Compound  Symmetry  System  Functional  Remark  Lowest principal value of the saddle's elastic dipole less the ground state's orientation average (positive if it expands the crystal) [eV]  Middle principal value of the saddle's elastic dipole less the ground state's orientation average (positive if it expands the crystal) [eV]  Highest principal value of the saddle's elastic dipole less the ground state's orientation average (positive if it expands the crystal) [eV]
HfO2  Pca21  migration of the Mn interstitial, path: the lowest for long-range travel along one line, charge +3  hybrid DFT (HSE06)  depends on the cell's size; the supercell may bias an open shell's anisotropy; not checked against measurements  -12.8  2.4  31.4
3C-SiC  F-43m  migration of the Cr interstitial, path: the lowest for long-range travel, charge +1  hybrid DFT (HSE06)  not checked against measurements  -7.0  11.6  11.6